[RPBE] Σ59 (7-13)[11-2] symmetric tilt grain boundary in fluorite NiSi2 (remark: not checked against measurements): grain boundary energy = 0.905 J/m²
[scalar-relativistic r2SCAN] isolated neutral Mg–Rh atom pair, lowest-energy electronic solution found: highest occupied orbital energy (1.8 Å apart) = -4.34 eV, highest occupied orbital energy (2 Å apart) = -4.04 eV, highest occupied orbital energy (2.2 Å apart) = -3.89 eV
[RPBE//rev-vdW-DF2] tetragonal WSi2(112) slab, Si-terminated, with adsorbed atomic C (remark: the same calculation in rev-vdW-DF2 missed its lab check; the surface itself rearranges): formation energy (against CH4(g) and H2(g)) = 2.46 eV
[r2SCAN+rVV10] adsorbate-free Si(001)-(2x1), band of the bend of SiH bonded to Ge and two Si (2 modes per cell) at the reacting site after the step SiH2Cl2(g) → SiHCl2* + H* (at the two atoms of one dimer (bare Si and bare Ge)), in-plane cell area of 2.4 nm² (remark: the product may have lower forms): harmonic wavenumber of the band's lowest mode = 601 cm-1, harmonic wavenumber of the band's highest mode = 622 cm-1
[a collision-limit estimate on ωB97M-V//PBE0-D3(BJ)] gas-phase reaction In(NMe2)2(OiPr) → In(NMe2)2 + OiPr (remark: not checked against measurements): log10 of an upper bound on the high-pressure rate constant in s⁻¹ (200 °C) = -14.5, log10 of an upper bound on the high-pressure rate constant in s⁻¹ (300 °C) = -8.5, log10 of an upper bound on the high-pressure rate constant in s⁻¹ (400 °C) = -4.2
[HSE06 band edges on the r2SCAN+rVV10 line-up] P4mm PbZr0.5Ti0.5O3(001) ferroelectric capacitor with VO2-terminated SrVO3(001) top and bottom electrodes in short circuit, 17 cation planes thick, ending in PbO, ordered alloy, cubic perovskite SrVO3 strained to fit the film, abrupt single-domain model (remark: this method missed its lab check; sensitive to spin; a band edge is near the Fermi level in r2SCAN+rVV10, so carriers may spill into the film): electron barrier (interface that the polarization points away from) = 1.57 eV, electron barrier (interface that the polarization points toward) = 0.33 eV, hole barrier (interface that the polarization points away from) = 1.97 eV, hole barrier (interface that the polarization points toward) = 3.22 eV
[B3LYP-D4/C-PCM] the intermediate in the aqueous cleavage of the Ge-Ge bond of GeH(GeH3)(SiH3)-GeH3 (a cluster model of SiGe) by water, 3 further explicit waters, in pure water, direct path with no adduct; at this point: with the bond broken and a new group on the center: Ge-Ge distance (bond to the leaving group) = 4.329 Å
[transition-state theory on r2SCAN+rVV10] a-Si3N4 slab terminated by NH2 (4.3 nm⁻²) and NH (4.3 nm⁻²), reaction N-H* + Ru(EtCp)2 → N-Ru(EtCp)* + EtCpH (Ru(EtCp)2 = bis(ethylcyclopentadienyl)ruthenium) at a full inhibitor layer of 1,2,4-triazole (bound by triazole + NH2* → C2H2N3* + NH3; 3.4 per nm²), less one molecule per cell,, lateral cell area 1.16 nm², under 10 Pa of gas (remark: not checked against measurements; its edge-sharing tetrahedra may be unusually reactive; one patch of a glass that a learned potential made; the slab has a lower form; with estimated vibrations): log10 of the net rate per site in s⁻¹, ignoring competing reactions (150 °C) = -25.4, log10 of the net rate per site in s⁻¹, ignoring competing reactions (250 °C) = -20.8, log10 of the net rate per site in s⁻¹, ignoring competing reactions (350 °C) = -17.7
[r2SCAN-D4//PBE0-D3(BJ)] gas-phase reaction Hf(NH2)(OMe)3 → Hf(NH2)(OMe)2 + OMe (remark: not checked against measurements): bond dissociation enthalpy at 298 K = 459.5 kJ/mol
[HSE06] O vacancy in low-density a-InGaZnO4 (density 5.24 g/cm³), site-averaged value (remark: a learned potential made the glass; probably too shallow; leaves out levels buried in the valence band, so may be too shallow): filled Kohn-Sham defect level relative to the conduction band minimum (charge 0) = -1.71 eV
[ωB97X-D3(BJ)] the gas-phase protolysis Ir(acac)3 + HCl → Ir(acac)2Cl + Hacac, Hacac: acetylacetone (enol), acac: acetylacetonate: Ir-O distance (reacting bond in the first reactant) = 2.01 Å, Ir-O Mayer bond order (reacting bond in the first reactant) = 1.12, Hirshfeld charge on the Ir in the first reactant = 0.36 e, H-Cl distance (reacting bond in the second reactant) = 1.28 Å, H-Cl Mayer bond order (reacting bond in the second reactant) = 0.99
[harmonic transition-state theory on RPBE//rev-vdW-DF2] reaction Mo(N(CH3)2)2* + H* → Mo(N(CH3)2)* + HN(CH3)2* on Mo(321) (remark: the saddle is only one stage's, and another may be higher; DFT didn't follow the whole path): log10 of the forward rate constant in s⁻¹ (200 °C, per site at unit coverages) = -3.4, log10 of the forward rate constant in s⁻¹ (300 °C, per site at unit coverages) = -0.6, log10 of the forward rate constant in s⁻¹ (400 °C, per site at unit coverages) = 1.5, log10 of the backward rate constant in s⁻¹ (300 °C, per site at unit coverages) = 2.8
[PBEsol with a finer k-mesh on r2SCAN+rVV10 geometries] P4mm BaTiO3(001) ferroelectric capacitor with SrO-terminated SrRuO3(001) top and bottom electrodes in short circuit, 17 cation layers, TiO2-terminated, -2% biaxial strain, cubic perovskite SrRuO3 strained to match the film, abrupt interfaces, single domain (remark: the same calculation in HSE06 missed its lab check; sensitive to spin; a band edge is near the Fermi level in r2SCAN+rVV10, so carriers may spill into the film): electron barrier (interface that the polarization points away from) = 1.07 eV, electron barrier (interface that the polarization points toward) = -0.02 eV, hole barrier (interface that the polarization points away from) = 0.78 eV, hole barrier (interface that the polarization points toward) = 1.87 eV
[ωB97M-V/SMD//B3LYP-D4] first TS in the Si-Sn bond-breaking reaction of HF2⁻(aq) with the SiGeSn model cluster Si(OH)3-SnH3, 3 further explicit waters, etchant at 1 mol/L, associative path; at this point: Si-F forms: Si-Sn Wiberg bond order (bond to the leaving group) = 0.86, intrinsic atomic orbital charge on the central Si = 1.50 e, intrinsic atomic orbital charge on the leaving Sn = 0.39 e, Si-F Wiberg bond order (forming bond) = 0.24
[r2SCAN+rVV10] wurtzite AlN with Sc on 25% of the cation sites, (0001) film at -3% biaxial strain, one quasi-random Al36Sc12N48 cell, lowest unconstrained path found for polarization reversal in 48 formula units (remark: not checked against measurements): switching barrier = 86.6 meV per formula unit
[r2SCAN ΔSCF on r2SCAN+rVV10 geometries] RuAl(110) (clean surface), Cl atom (bonded to Al and 2 Ru of the surface; one of 2 alike) of reacted PCl3 (split into P (on Al and Ru) and 3 × Cl (on Al and Ru)), adsorption density 1.00 nm⁻² (remark: not checked against measurements; other products may be lower): core-level Cl 2p3/2 binding-energy shift (relative to Cl bonded to P in gaseous PCl3, after adding the adsorbate-free surface's work function) = -2.85 eV, initial-state part of the Cl 2p3/2 shift (relative to Cl bonded to P in gaseous PCl3, after adding the adsorbate-free surface's work function) = 0.09 eV, final-state (screening) part of the Cl 2p3/2 shift (relative to Cl bonded to P in gaseous PCl3, after adding the adsorbate-free surface's work function) = -2.94 eV
[transition-state theory on optB88-vdW//r2SCAN+rVV10 (no better than guessing on published processes)] bare Ru(0001) versus methylated amorphous SiO2 (a model of SiOCH), with 2.8 Si-CH3 and 1.4 OH per nm², initial uptake of bis(ethylcyclopentadienyl)ruthenium after the inhibitor 3-hexyne (100 Pa; a full layer wherever it stays), precursor at 10 Pa (remark: r2SCAN+rVV10 missed its lab check on sticking probabilities; first steps on ideal surfaces, not a film's selectivity; one patch of a glass that a learned potential made; the slab may have a lower form; this approach missed its lab check on selectivity; uptake on Ru(0001) is rough; uptake on SiOCH may be too high): log10 of the uptake rate on Ru(0001) over that on SiOCH (250 °C) = -0.3, log10 of the uptake rate on Ru(0001) over that on SiOCH (350 °C) = -1.1
[PBE0-D3(BJ)/SMD//B3LYP-D4] aqueous cleavage of the In-O bond of In(OH)2(H2O)-OZn(OH)(H2O)2 (a cluster model of an oxide of In, Ga, Zn or Sn, such as IGZO or ITO) by HF with H3O⁺, 3 extra explicit H2O, [preassociated etchant] = 1 M, via initial coordination of the entering group to the metal (remark: this method missed its lab check; includes the metal's uptake of water; the metal may hold too few waters; forms with a further bridge, which can be much lower, were left out): Gibbs energy of the reactant complex relative to the separated reactants (25 °C) = -92.8 kJ/mol, Gibbs energy of the first transition state relative to the separated reactants (In-F forms, 25 °C) = -66.4 kJ/mol, Gibbs energy of the first intermediate relative to the separated reactants (with the bond whole and a new group other than water on the metal, 25 °C) = -96.7 kJ/mol, Gibbs energy of the second transition state relative to the separated reactants (2 H transfers, 25 °C) = -61.9 kJ/mol, Gibbs energy of the second intermediate relative to the separated reactants (with the bond whole and a new group other than water on the metal, 25 °C) = -57.5 kJ/mol, Gibbs energy of the product complex relative to the separated reactants (25 °C) = -83.7 kJ/mol
[r2SCAN-D4//PBE0-D3(BJ)] gas-phase reaction SiF3N(CH3)2 → CH3NCH2 + SiHF3 (remark: not checked against measurements): reaction enthalpy at 298 K = 172.7 kJ/mol
[transition-state theory with Eckart tunneling on ωB97M-V//ωB97X-D3(BJ)] gas-phase protolysis Ir(acac)(CO)2 + N2H4 → Ir(NH2NH)(CO)2 + Hacac, Hacac: acetylacetone (enol), acac: acetylacetonate (remark: this method missed its lab check on rates): log10 of the reaction probability per collision (100 °C, high-pressure limit) = -17.4, log10 of the reaction probability per collision (200 °C, high-pressure limit) = -14.8, log10 of the reaction probability per collision (300 °C, high-pressure limit) = -13.1, log10 of the reaction probability per collision (400 °C, high-pressure limit) = -11.8
[transition-state theory on optB88-vdW//r2SCAN+rVV10 (no better than guessing on published processes)] bare W(110) versus amorphous Si3N4 with 4.3 F and 4.3 NH per nm², initial uptake of tetrakis(dimethylamido)hafnium after the inhibitor (dimethylamino)trimethylsilane (100 Pa; a layer with a one-molecule gap in each cell wherever it stays), precursor supplied at 10 Pa (remark: r2SCAN+rVV10 missed its lab check on sticking probabilities; first steps on ideal surfaces, not a film's selectivity; one patch of a glass that a learned potential made; the slab has a lower form; this approach missed its lab check on selectivity; uptake on W(110) may be too high): log10 of the uptake rate on W(110) over that on fluorinated Si3N4 (150 °C) = 0.3
[rev-vdW-DF2] IrO(hfac) on Ir(211), hfac: hexafluoroacetylacetonate: net Bader charge on the adsorbate = -1.03 e, work function change on adsorption (one adsorbate per 1.82 nm²) = 0.24 eV, highest harmonic wavenumber of the adsorbate = 3070 cm-1
[rev-vdW-DF2] Rh(Me-amd)(CO) adsorbed on Si-terminated MnP-type RhSi(011) (axes b < a < c), Me-amd: N,N'-dimethylacetamidinate (remark: this method missed its lab check): formation energy (against Rh(s), CH4(g), NH3(g), H2O(g) and H2(g)) = 3.93 eV
[r2SCAN] amorphous indium gallium oxide with an atomic In:Ga ratio of 1:1, Ga atom (bonded to 4 O; 3.04 Å from the defect) at an O vacancy (charge 0; the missing O was bonded to 2 In and 1 Ga; nearest metals In at 1.8 Å, In at 2.3 Å, Ga at 3.0 Å, Ga at 3.1 Å and Ga at 3.3 Å) (remark: such values missed their lab check; a learned potential made the glass; the sign means little, as η is near 1): quadrupole coupling C_Q of ⁷¹Ga = -12.3 MHz, field-gradient asymmetry η = 0.90
[B2GP-PLYP-D3(BJ)//ωB97X-D3(BJ)] gaseous Ni(EtCp)⁻, triplet, anion of: (ethylcyclopentadienyl)nickel (remark: the singlet is spin-contaminated, so the true gap is probably about twice this; a ground state's spin is unsure): electronic energy of the singlet relative to the triplet = 0.12 eV
[r2SCAN+rVV10] α-germanium monoselenide, Al at an interstitial site: Bader charge of the Al atom (defect charge +3) = 2.24 e, Bader charge of the Al atom (defect charge +1) = 2.04 e
[harmonic transition-state theory on RPBE//rev-vdW-DF2] CH3N(CH3)CH2CHN(CH3)CH3* → CH3N(CH3)CH2CHN(CH2)CH3* + H* on Al/Co-terminated CoAl(110): log10 of the forward rate constant in s⁻¹ (200 °C) = 8.5, log10 of the forward rate constant in s⁻¹ (300 °C) = 9.3, log10 of the forward rate constant in s⁻¹ (400 °C) = 9.9, log10 of the backward rate constant in s⁻¹ (300 °C, per site at unit coverages) = 4.7
[ωB97M-V//r2SCAN+rVV10] NiO(100) at zero adsorbate coverage, reaction Ni* + 2 HCl(g) + 2 NMe3(g) → Ni vacancy holding 2 H + NiCl2(NMe3)2(g) at a top Ni atom (originally bonded to 5 O), surface area of 1.38 nm² per cell (remark: not checked against measurements): overall reaction energy per atom removed = -1.87 eV
[a mean-field microkinetic model on RPBE//rev-vdW-DF2 (worse than guessing on published processes)] thermal ALD of CuAl2 on Al-terminated θ-CuAl2(001) from [Cu(iPr-amd)]2, then AlCl3, then H2, doses: 10 Pa for 2 s then 100 Pa for 10 s then 100 Pa for 10 s, with 5 s purges, iPr-amd: N,N'-diisopropylacetamidinate (remark: this model missed its lab check; the precursor already loosens a ligand as it lands; the model has no sink for the precursor's carbon, so any that stays limits growth; saturation is unsure, as dense layers rebuild the surface; no growth of CuAl2; that may be false, as this functional puts deposition too far uphill; not yet steady): net Al growth per cycle (300 °C) = 0.00 atoms/nm², net Cu growth per cycle (300 °C) = 0.00 atoms/nm², net Al growth per cycle (400 °C) = -0.055 atoms/nm², net Cu growth per cycle (400 °C) = -0.028 atoms/nm²
[r2SCAN+rVV10] clean (100)-oriented TiN surface, reaction Ru(EtCp)2 → C14H17Ru* + H* (by C-H scission, on the surface's metal atoms; Ru(EtCp)2 = bis(ethylcyclopentadienyl)ruthenium) at a full inhibitor layer of butanal (bound by butanal → C4H7O* + ½ H2; 5.6 per nm²), A = 1.78 nm² per cell (remark: not checked against measurements): reaction energy (from the separated reactants to the adsorbed products) = 2.11 eV
[one-shot HSE06 on r2SCAN+rVV10 orbitals and geometries] a free-standing (111) film of 5 cation layers cut from polar orthorhombic (Pca21) ZrO2, polar axis c, with 4 × (O added as a peroxide) on each face per 46 Å² cell (remark: not checked against measurements; includes the effect of the field from its faces' net charge): excess energy per surface area (mean of both faces, relative to the crystal and free O2 at 0 K) = 2.161 J/m², energy relative to the bulk monoclinic (P21/c) phase and free O2 at 0 K = 679.5 meV per cation, energy change from the bare film (per O added as a peroxide, taking up O2, negative if favorable) = 0.654 eV
[r2SCAN+rVV10] single Ti atom on free-standing ML 1H-WSe2 with an in-plane Se divacancy, both vacancies in the top face at adjacent sites, adsorption from the upper side, relaxed (remark: this method missed its lab check): height above the sheet's mid-plane = 1.85 Å